Simulation summary

LAK on r2SCAN geometries predicts that a Ga atom (bonded to 4 O; 3.61 Å from the defect) at an O vacancy (charge +2; the missing O was bonded to 2 In and 2 Zn; nearest metals In at 2.0 Å, Zn at 2.5 Å, In at 2.6 Å, Zn at 3.1 Å and Zn at 3.3 Å) in a-InGaZnO<sub>4</sub> at a low density of 5.53 g/cm³ (remark: such values missed their lab check; a learned potential made the glass; includes a lasting rearrangement of the glass; the sign means little, as η is near 1) has a C_Q (e²qQ/h) of ⁷¹Ga of 13.9 MHz.